Simulation summary

Calculations on a fluorine-on-oxygen substitution in ordered inverse spinel Zn2SnO4 [No. 91] (Wyckoff site 8d, coordinated by 3 Zn and 1 Sn at an average distance of 2.04 Å) with DD-RSH-CAM + a hydrogenic model with r2SCAN's band mass (remark: the host's gap may be too wide; this method missed its lab check) yield a transition level above valence band (+1/0) of 4.75 eV and a transition level below conduction band (+1/0) of 0.03 eV. With r2SCAN+rVV10, we obtain for (Ca, Sn)-codoped GaN in the rocksalt structure (25% and 25% of cation sites, respectively) (zero stress, one Ga24Ca12Sn12N48 special quasirandom structure (SQS)) an effective coordination number of N of 4.4 and a mean bond length of N of 2.139 Å.